DFT results

[PBEsol] amorphous SiO2 with 4.1 OH/nm², band of the bend of OH bonded to Si (the highest in wavenumber of 3 such; one mode per cell), cell covering 1.5 square nanometres (remark: not checked against measurements; one small patch, and a learned potential made the glass; rough, from few k-points): IR band intensity per simulation cell (sum over both field directions parallel to the surface) = 200 km/mol
[rev-vdW-DF2] H-terminated Si(100)-(2×1) (one H per dimer atom), band of the Ru-C stretch of CH bonded to two C and Ru (mixed with the skeletal bend at CH bonded to two C and Ru; one mode per cell) at the reacting site after the step Si-H* + Ru(EtCp)(dmpd) → Si-Ru(EtCp)* + Hdmpd (dmpd = 2,4-dimethylpentadienyl), cell covering 1.2 square nanometres (remark: not checked against measurements; the product may have lower forms): infrared intensity per cell for polarization perpendicular to the surface = 0.4 km/mol